crystal & space group & functional & shear modulus [GPa] & Young's modulus [GPa] \\
\hline
Rb$_{2}$Bi$_{2}$O$_{5}$ & P4/mmm & r2SCAN+rVV10 & 45 & 111 \\